* BaY2IrPt intermetallic (Pmmn): r2SCAN+rVV10 formation energy from the elements -0.80 eV/atom
* LuNbN2 (lutetium niobium nitride) (P63/mmc): DFT-PBE mass density 10.43 g/cm3, cohesive energy (E_coh) 6.92 eV/atom
* cubic BN, doped with 10^19.1 cm⁻³ Be, grown at 1700 °C with anion share 1 and 10^−1 bar of hydrogen, annealed at 700 °C: HSE (25% exact exchange, 33% in cubic BN) (remark: hydrogen from H2 or its compound with the anion, whichever gives it the lower chemical potential) acceptor level measured from the valence-band edge 0.251 eV
* AlGa2InSb4 strained by −1%: VASP (HSE06, coarse mesh) log10 of the direct eeh Auger coefficient -28.49 cm⁶/s, log₁₀ of the direct h-h-e Auger–Meitner coefficient C_p -28.61 cm⁶/s, energy offset of the lowest satellite valley (X or L) 0.0251 eV